r²SCAN on r²SCAN+rVV10 geometries predicts that reacted SiMeCl3 (split into CH3Cl2Si (on O and Zr) and Cl (on Zr)) on bare monoclinic ZrO2(-111) (coverage 0.75 per nm²) (remark: other products may be lower) has a change in the vacuum energy level from the adsorbate-free to the adsorbate-covered surface of -0.22 eV.